Simulation summary

crystal  space group  theory  remark  result
Co<sub>2</sub>PdSn<sub>4</sub>  R-3m  DFT-r2SCAN  -  shortest Co–Sn bond length 2.56 Å; shortest Co–Pd bond length 2.68 Å
GeYZn  P6<sub>3</sub>/mmc  DFT-r2SCAN  -  V/N 20.2 Å³ per atom
PbMn2Br6  C2/m  r²SCAN+U+rVV10  -  magnitude of the Mn spin magnetic moment with spin-orbit coupling 4.57 Bohr magnetons
Au<sub>4</sub>CuPd  C2/m  DFT-r2SCAN  -  size of the Cu NMR quadrupolar coupling C<sub>Q</sub> 3.55 MHz; highest Cu NQR frequency 2.00 MHz
Ag<sub>4</sub>Au<sub>4</sub>Ge  I4/mmm  DFT-r2SCAN  -  optical reflectivity R at 450 nm 59 %; optical reflectivity R at 550 nm 73 %; optical reflectivity R at 633 nm 80 %; optical reflectivity R at 650 nm 81 %
Pd<sub>3</sub>Sr<sub>2</sub>Zn  P6<sub>3</sub>/mmc  DFT-r2SCAN  -  hyperbolic spectral bandwidth Δ(ħω) 0.00 eV; mean ε2 over 800–2500 nm (interband only, no Drude term) 35
F<sub>5</sub>RhTl<sub>2</sub>  C2/c  DFT-r2SCAN  -  formation enthalpy -1.92 eV/atom
InTh<sub>8</sub>  I4/mmm  DFT-r2SCAN  -  formation enthalpy -0.05 eV/atom
As<sub>8</sub>La<sub>5</sub>Y<sub>3</sub>  R-3m  r²SCAN+rVV10  metallic, and in good metals electrons carry most of the heat  Pugh's ratio B/G 1.56; speed of sound (longitudinal) 4.89 km s⁻¹; transverse elastic wave velocity v<sub>t</sub> 2.87 km s⁻¹; average elastic wave velocity v<sub>m</sub> 3.19 km s⁻¹; θ<sub>D</sub> 314 K; theoretical minimum κ<sub>L</sub> 0.65 W m⁻¹ K⁻¹
Ca2NiRuSn4  Amm2  DFT-r2SCAN  -  absorptive part of the interband relative permittivity at 0.5 eV 60; absorptive part of the interband relative permittivity at 0.75 eV 37; absorptive part of the interband relative permittivity at 1 eV 23; absorptive part of the interband relative permittivity at 1.25 eV 24; absorptive part of the interband relative permittivity at 1.5 eV 19; absorptive part of the interband relative permittivity at 2 eV 15
AlKMnO<sub>4</sub>  P2/m  DFT-HSE06  -  calculated band gap 4.09 eV
Dy<sub>3</sub>O<sub>7</sub>Re  C222<sub>1</sub>  DFT-r2SCAN  -  dysprosium 5d occupation number per atom 1.2; occupied Dy 5d band centre relative to the VBM -4.52 eV; rhenium 5d occupation number per atom 4.3; occupied Re 5d band centre relative to the VBM -4.75 eV; oxygen 2p occupation number per atom 4.9; occupied O 2p band centre relative to the VBM -4.18 eV
AuFeHf<sub>2</sub>  P4/mmm  DFT-r2SCAN  -  ε<sub>1</sub> at 633 nm 0.59; imaginary permittivity ε″ at 633 nm 13
Fe<sub>2</sub>Hf<sub>3</sub>Pd  P4/mmm  DFT-r2SCAN  -  magnetic moment 0.25 μB/atom
Ga<sub>2</sub>MgNi<sub>2</sub>  P4/mbm  DFT-r2SCAN  -  intraband plasma frequency 4.71 eV; root-mean-square Fermi velocity 6.49 ×10⁵ m/s; ρλ 15.2 ×10⁻¹⁶ Ω m²; minimum plasma frequency 4.42 eV; maximum plasma frequency 5.24 eV; resistivity–mean free path product along the best axis 11.7 ×10⁻¹⁶ Ω m²
UI2Br2  C2/c  r²SCAN+rVV10  -  average Bader volume of U 21.1 Å^3; average Bader volume of I 51.4 Å^3; average Bader volume of Br 38.5 Å^3